{"formula": "an extra Co atom in amorphous MgAl2O4", "case": "charge +2, mean over cells' lowest sites", "xc": "r²SCAN", "remark": "this method missed its lab check; a learned potential made the glass", "nearest-neighbour distance from Co [Å]": 2.01}
{"formula": "interstitial Co in amorphous Ge₂As₃Se₅", "case": "q = +1, average of the lowest-energy sites of the cells", "xc": "r²SCAN", "remark": "this method missed its lab check; a learned potential made the glass; the guest binds to a flaw of the glass in some cells", "nearest-neighbour distance from Co [Å]": 2.38}
{"formula": "interstitial Co in amorphous Zn₂SiO₄", "case": "q = 0, average of the lowest-energy sites of the cells", "xc": "r²SCAN", "remark": "this method missed its lab check; a learned potential made the glass; charge or spin leaves the guest in some cells", "nearest-neighbour distance from Co [Å]": 1.93}
{"formula": "interstitial Co in amorphous MgSiO₃", "case": "q = +3, average of the lowest-energy sites of the cells", "xc": "r²SCAN", "remark": "this method missed its lab check; a learned potential made the glass", "nearest-neighbour distance from Co [Å]": 1.90}
{"formula": "interstitial Co in amorphous Ta₂O₅", "case": "q = +1, average of the lowest-energy sites of the cells", "xc": "r²SCAN", "remark": "this method missed its lab check; a learned potential made the glass", "nearest-neighbour distance from Co [Å]": 2.03}